Simulation summary

Compound, System, Theory, Remark, Result
non-crystalline In–Ga–Zn oxide with [In]:[Ga]:[Zn] = 4:1:1, "O atom (bonded to 3 In and 1 Zn; 2.46 Å from the defect) at interstitial H (charge +1; as a hydroxyl; nearest metals Ga at 2.4 Å, In at 2.6 Å, In at 2.6 Å, In at 2.9 Å and Ga at 3.2 Å)", HSE06 on r2SCAN geometries, such values missed their lab check; a learned potential made the glass, oxygen-17 quadrupolar coupling C_Q 2.08 MHz
"a-InGaZnO4 (low density, 5.24 g/cc)", "O atom (bonded to 3 In at 2.07 to 2.15 Å), melt-quench model no. 6, without defects", r2SCAN with semicore states, such values missed their lab check; a learned potential made the glass, oxygen-17 quadrupolar coupling C_Q 4.71 MHz
amorphous Ga-Zn oxide (Ga:Zn = 1:1), "O atom (bonded to 3 Ga at 1.82 to 1.88 Å), defect-free, quenched sample 2", HSE06 on r2SCAN geometries, such values missed their lab check; a learned potential made the glass, oxygen-17 quadrupolar coupling C_Q 6.33 MHz
non-crystalline In–Ga–Zn oxide with [In]:[Ga]:[Zn] = 1:1:4, "O atom (bonded to 1 In, 1 Ga and 2 Zn at 1.84 to 2.11 Å), melt-quench model no. 4, without defects", r2SCAN with semicore states, such values missed their lab check; a learned potential made the glass, oxygen-17 quadrupolar coupling C_Q -1.60 MHz
amorphous Ga-Zn-O with Ga:Zn = 5:1, "O atom (bonded to 3 Ga and 1 Zn; 3.06 Å from the defect) at an O vacancy holding one H (charge -1; as H on metal; the missing O was bonded to 2 Ga and 2 Zn; nearest metals Ga at 1.4 Å, Ga at 1.7 Å, Ga at 2.1 Å, Ga at 3.0 Å and Ga at 3.6 Å)", LAK on r2SCAN geometries, "such values missed their lab check; a learned potential made the glass; metals trap two of the electrons, and in HSE06 such forms are almost never as stable as charge +1", oxygen-17 quadrupolar coupling C_Q -1.88 MHz
non-crystalline In–Ga–Zn oxide with [In]:[Ga]:[Zn] = 2:2:1, "O atom (bonded to 1 In, 2 Ga and 1 Zn at 1.88 to 2.29 Å), melt-quench model no. 7, without defects", LAK on r2SCAN geometries, such values missed their lab check; a learned potential made the glass, oxygen-17 quadrupolar coupling C_Q -2.81 MHz
amorphous In-Ga-Zn oxide (In:Ga:Zn = 2:1:1), "O atom (bonded to 1 In and 2 Ga; 3.27 Å from the defect) at an O vacancy (charge +2; the missing O was bonded to 1 In, 1 Ga and 1 Zn; nearest metals Ga at 2.1 Å, Zn at 2.1 Å, In at 2.3 Å, In at 3.7 Å and In at 3.8 Å)", LAK on r2SCAN geometries, such values missed their lab check; a learned potential made the glass, oxygen-17 quadrupolar coupling C_Q 3.73 MHz
amorphous In-Zn-O with In:Zn = 1:3, "O atom (bonded to 3 Zn at 1.85 to 1.94 Å), melt-quench model no. 4, without defects", r2SCAN, "such values missed their lab check; a learned potential made the glass; the sign means little, as η is near 1", oxygen-17 quadrupolar coupling C_Q 2.16 MHz; asymmetry parameter of the nuclear quadrupole interaction 0.97